crystal, space group, case, theory, remark, result
tetragonal Mn2Pd9Al, #123, "neutral vacant palladium site (Va_Pd) (site 1 of 4), supercell size: 48 atoms, reference: pure elements", DFT-PBEsol, -, energy of formation 1.4 eV
monoclinic Y4AlCl5, #12, -, DFT-PBEsol, without LO-TO splitting, top zone-centre optical mode 384 cm-1